According to HSE06-D3(BJ)//r2SCAN+rVV10, the reaction [C4H12NSi]* + Mo(PhEt)2 → [C4H12NSi]Mo(PhEt)* + PhEt (Mo(PhEt)2 = bis(ethylbenzene)molybdenum) at a full inhibitor layer of bis(dimethylamino)dimethylsilane (bound by SiMe2(NMe2)2 + H* → SiC4H12N* + C2H7N; 2.1 per nm²), less one molecule per cell, on amorphous SiO2 with 4.1×10¹⁴ OH/cm² (1.45 nm² cell) (remark: not checked against measurements; a lower path may exist; from a constrained structure, not a true saddle; one patch of a glass that a learned potential made; the reference layer relaxed to a lower form; the slab has a lower form) has a transition-state energy (relative to the separated reactants) of 1.71 eV and an activation barrier (from the adsorbed state) of 2.74 eV.
According to r2SCAN+rVV10, the reaction MoO2Cl2 → MoOCl2* + O* at a full inhibitor layer of butylphosphonic acid (bound by BuPO3H2 → PC4H10O3* + ½ H2; 5.4 per nm²) on bare W(110) (1.48 nm² cell) (remark: not checked against measurements; a higher saddle may lie on the way; other bonds change too; the inhibitors move aside, over an unknown barrier; the top may be a constrained point on the way into the layer) has a transition-state energy (relative to the separated reactants) of 0.71 eV and a shift of the transition-state energy by the inhibitor (inhibited less uninhibited surface, each at its best site) of 5.74 eV.
According to ωB97M-V//r2SCAN+rVV10, the reaction BuCCH → C6H9* + H* (by C-H scission; BuCCH = 1-hexyne) on amorphous Al2O3 with 7.2×10¹⁴ OH/cm² (1.11 nm² cell) (remark: r2SCAN+rVV10 missed its lab check on barriers; a lower path may exist; one patch of a glass that a learned potential made; the slab has a lower form) has a transition-state energy (relative to the separated reactants) of 0.61 eV.
At the rev-vdW-DF2//r2SCAN+rVV10 level, the reaction [C5H9O2]* + MoCl5 → Cl* + [C5H9O2]MoCl4 at a full inhibitor layer of pivalic acid (bound by tBuCOOH + NH2* → C5H9O2* + NH3; 3.4 per nm²) on amorphous Si3N4 film surface with NH2 and NH site densities of 4.3 and 4.3 nm⁻², respectively (1.16 nm² cell) (remark: not checked against measurements; from a constrained structure, not a true saddle; its edge-sharing tetrahedra may be unusually reactive; one patch of a glass that a learned potential made; the slab has a lower form) shows a transition-state energy (relative to the separated reactants) of 5.12 eV and an activation barrier (from the adsorbed state) of 5.61 eV.
At the optB88-vdW//r2SCAN+rVV10 level, the reaction HfCl4 → HfCl3* + Cl* at a full inhibitor layer of butanoic acid (bound by nPrCOOH → C4H7O2* + ½ H2; 6.3 per nm²), less one molecule per cell, on pristine Ru(0001) (1.57 nm² cell) (remark: not checked against measurements; from a constrained structure, not a true saddle; the inhibitors move aside, over an unknown barrier; the top may be a constrained point on the way into the layer) shows a transition-state energy (relative to the separated reactants) of 0.37 eV and a shift of the transition-state energy by the inhibitor (inhibited less uninhibited surface, each at its best site) of 2.61 eV.
At the r2SCAN+rVV10 level, the reaction O-H* + Hf(MeCp)2Me2 → O-Hf(MeCp)2Me* + CH4 (Hf(MeCp)2Me2 = dimethylbis(methylcyclopentadienyl)hafnium) at a full inhibitor layer of bis(dimethylamino)dimethylsilane (bound by SiMe2(NMe2)2 + H* → SiC4H12N* + C2H7N; 1.7 per nm²) on amorphous HfO2 with 6.7 OH per nm² (1.19 nm² cell) (remark: not checked against measurements; one patch of a glass that a learned potential made) shows a transition-state energy (relative to the separated reactants) of 1.02 eV, a shift of the transition-state energy by the inhibitor (inhibited less uninhibited surface, each at its best site) of 1.53 eV, a reaction energy (from the separated reactants to the adsorbed products) of -1.59 eV and a reaction energy (from the separated reactants to the separated products) of -1.29 eV.